Computed values

formula & symmetry & functional & result \\
\hline
monoclinic Au6 Mn2 Rh1 & No. 12 & r²SCAN & mean Bader atomic volume of manganese 11.0 Å^3; mean Bader atomic volume of rhodium 16.2 Å^3; mean Bader atomic volume of gold 18.5 Å^3 \\
tetragonal Au1 Ga1 Mg6 & No. 139 & r²SCAN & mean Bader atomic volume of magnesium 13.7 Å^3; mean Bader atomic volume of gold 42.9 Å^3; mean Bader atomic volume of gallium 34.8 Å^3 \\
Ca3Cu2Sn3 & C2/m & r²SCAN & mean Bader atomic volume of calcium 15.0 Å^3; mean Bader atomic volume of copper 19.8 Å^3; mean Bader atomic volume of tin 36.4 Å^3 \\
monoclinic Ir3 Se2 Te4 & No. 12 & r²SCAN & mean Bader atomic volume of iridium 19.7 Å^3; mean Bader atomic volume of tellurium 25.6 Å^3; mean Bader atomic volume of selenium 21.7 Å^3 \\
orthorhombic N1 V3 Zn1 & No. 63 & r²SCAN & mean Bader atomic volume of vanadium 11.0 Å^3; mean Bader atomic volume of zinc 16.2 Å^3; mean Bader atomic volume of nitrogen 9.6 Å^3 \\
triclinic B2 In1 Ni1 O6 & No. 2 & r²SCAN+U & mean Bader atomic volume of nickel 7.6 Å^3; mean Bader atomic volume of indium 11.3 Å^3; mean Bader atomic volume of boron 1.5 Å^3; mean Bader atomic volume of oxygen 12.0 Å^3 \\
CoNi5Ga2 & Pbam & r²SCAN & mean Bader atomic volume of cobalt 10.9 Å^3; mean Bader atomic volume of nickel 11.3 Å^3; mean Bader atomic volume of gallium 11.1 Å^3 \\
orthorhombic Bi2 Ca1 O4 & No. 62 & r²SCAN & mean Bader atomic volume of calcium 12.2 Å^3; mean Bader atomic volume of bismuth 18.0 Å^3; mean Bader atomic volume of oxygen 14.4 Å^3 \\